First-principles data

Within rigid-ion Morse (force field), monoclinic Sr<sub>2</sub>ZrSnO<sub>6</sub> (C2/m) (+0.75% (001) biaxial strain) is found to have an E<sub>strain</sub> of 1.313 meV per atom and an average in-plane stress (σ<sub>xx</sub> + σ<sub>yy</sub>)/2 (tensile > 0) of 2.028 GPa.
monoclinic Zn<sub>3</sub>STe<sub>2</sub> (Cm) (-1.5% (010) biaxial strain) was studied in DFT (PBE), where its E<sub>strain</sub> equals 4.172 meV per atom and its average in-plane stress (σ<sub>xx</sub> + σ<sub>yy</sub>)/2 (tensile > 0) equals -1.536 GPa.
Within r2SCAN+D3(BJ), orthorhombic As<sub>4</sub>S<sub>4</sub>TeSe (Imm2) (+1.5% uniaxial deformation along [100]) is found to have an E<sub>strain</sub> of 1.324 meV per atom and a uniaxial tensile stress (negative in compression) of 1.045 GPa.
Within rigid-ion Morse (force field), anatase-type stannic oxide (-3% uniaxial deformation along [110]) is found to have an E<sub>strain</sub> of 7.157 meV per atom and a uniaxial tensile stress (negative in compression) of -5.694 GPa.
Within MACE-MPA-0 (machine-learned potential), rhombohedral Zr<sub>2</sub>Ti<sub>3</sub>N<sub>5</sub> (R-3m) (-3% (0001) biaxial strain) is found to have an E<sub>strain</sub> of 26.29 meV per atom and an average in-plane stress (σ<sub>xx</sub> + σ<sub>yy</sub>)/2 (tensile > 0) of -13.67 GPa.
Within GFN1-xTB (tight binding), monoclinic Ga<sub>4</sub>Al<sub>2</sub>PAs<sub>5</sub> (Cm) (-1.5% (100) biaxial strain) is found to have an E<sub>strain</sub> of 4.220 meV per atom and an average in-plane stress (σ<sub>xx</sub> + σ<sub>yy</sub>)/2 (tensile > 0) of -2.039 GPa.
Ti3Nb2Cr3N8 (Pm) (+1.2% biaxial strain in the (010) plane) was studied in SevenNet-0 (machine-learned potential), where its E<sub>strain</sub> equals 2.412 meV per atom and its average in-plane stress (σ<sub>xx</sub> + σ<sub>yy</sub>)/2 (tensile > 0) equals 3.267 GPa.
tetragonal Rb<sub>3</sub>TaO<sub>8</sub> (I-42m) (+2.4% uniaxial deformation along [100]) was studied in DFT-LDA, where its E<sub>strain</sub> equals 1.925 meV per atom and its uniaxial tensile stress (negative in compression) equals 1.895 GPa.
monoclinic In<sub>2</sub>GaAlN<sub>4</sub> (Pm) (-1% uniaxial deformation along [001]) was studied in GFN1-xTB (tight binding), where its E<sub>strain</sub> equals 0.479 meV per atom and its uniaxial tensile stress (negative in compression) equals -1.028 GPa.
Within DFT (PBEsol), monoclinic CdHg<sub>3</sub>Se<sub>2</sub>Te<sub>2</sub> (Pm) (-3.6% (001) biaxial strain) is found to have an E<sub>strain</sub> of 20.38 meV per atom and an average in-plane stress (σ<sub>xx</sub> + σ<sub>yy</sub>)/2 (tensile > 0) of -2.835 GPa.
Within MACE-MPA-0+D3(BJ) (machine-learned potential), monoclinic GaAl<sub>6</sub>P<sub>7</sub> (Cm) (ε<sub>biax</sub> = -3% in the (010) plane, all other strains zero) is found to have an E<sub>strain</sub> of 28.15 meV per atom and an average in-plane stress (σ<sub>xx</sub> + σ<sub>yy</sub>)/2 (tensile > 0) of -7.931 GPa.
A sheet of MnFeTe2 (+1% uniaxial strain in its plane, at right angles to a shortest lattice vector) was studied in SevenNet-0 (machine-learned potential), where its E<sub>strain</sub> equals 0.443 meV per atom and its uniaxial stress as force per unit width (positive for tension) equals 0.405 N/m.
Within PET-OMat-S (machine-learned potential), 14H-silicon carbide (ε<sub>biax</sub> = +1.5% in the (10-10) plane, all other strains zero) is found to have an E<sub>strain</sub> of 7.803 meV per atom and an average in-plane stress (σ<sub>xx</sub> + σ<sub>yy</sub>)/2 (tensile > 0) of 7.699 GPa.
hexagonal molybdenum mononitride (P6<sub>3</sub>/mmc) (+0.8% (10-10) biaxial strain) was studied in PET-OMat-S (machine-learned potential), where its E<sub>strain</sub> equals 2.946 meV per atom and its average in-plane stress (σ<sub>xx</sub> + σ<sub>yy</sub>)/2 (tensile > 0) equals 5.651 GPa.
orthorhombic K<sub>3</sub>TaNb<sub>2</sub>O<sub>9</sub> (Cmmm) (-0.5% uniaxial deformation along [010]) was studied in DFT (PBEsol), where its E<sub>strain</sub> equals 0.314 meV per atom and its uniaxial tensile stress (negative in compression) equals -1.376 GPa.
Within r2SCAN meta-GGA, InAlO3 (R32) (+0.75% uniaxial strain along [0001]) is found to have an E<sub>strain</sub> of 0.397 meV per atom and a uniaxial tensile stress (negative in compression) of 1.950 GPa.
monoclinic AuCu<sub>5</sub>Sn<sub>4</sub>Bi<sub>2</sub> (Cm) (ε<sub>biax</sub> = -2.25% in the (001) plane, all other strains zero) was studied in DFT (PBEsol) (remark: doubtful), where its E<sub>strain</sub> equals 14.36 meV per atom.
tetragonal MnFe (P4/mmm) (ε<sub>biax</sub> = -4.5% in the (100) plane, all other strains zero) was studied in PET-OMat-S (machine-learned potential), where its E<sub>strain</sub> equals 46.29 meV per atom and its average in-plane stress (σ<sub>xx</sub> + σ<sub>yy</sub>)/2 (tensile > 0) equals -15.83 GPa.
orthorhombic GeSi<sub>7</sub> (Amm2) (+1% [001] uniaxial strain, lateral dimensions fixed) was studied in CHGNet 0.3.0 (machine-learned potential), where its E<sub>strain</sub> equals 0.615 meV per atom and its uniaxial tensile stress (negative in compression) equals 0.915 GPa.
Within GFN1-xTB (tight binding), Ir7Pt (Cmmm) (+2.4% biaxial strain in the (010) plane, other dimensions held) is found to have an E<sub>strain</sub> of 25.81 meV per atom and an average in-plane stress (σ<sub>xx</sub> + σ<sub>yy</sub>)/2 (tensile > 0) of 9.203 GPa.
WMo3S7Te (P3m1) (+2% biaxial strain in the (0001) plane) was studied in GFN1-xTB (tight binding), where its E<sub>strain</sub> equals 8.376 meV per atom and its average in-plane stress (σ<sub>xx</sub> + σ<sub>yy</sub>)/2 (tensile > 0) equals 3.635 GPa.
Within DFT (PBE), a sheet of Re3Te2Se2Br (+1% biaxial strain in its plane) is found to have an E<sub>strain</sub> of 1.046 meV per atom and an average in-plane stress (tensile positive) of 0.778 N/m.
Pb4SSe3 (R-3m) (+2% uniaxial strain along [11-20], other dimensions held) was studied in GFN1-xTB (tight binding), where its E<sub>strain</sub> equals 5.016 meV per atom and its uniaxial tensile stress (negative in compression) equals 3.181 GPa.
Within MACE-MPA-0 (machine-learned potential), In3GaSe4 (Cmmm) (+1.5% uniaxial strain along [001]) is found to have an E<sub>strain</sub> of 0.759 meV per atom and a uniaxial tensile stress (negative in compression) of 0.640 GPa.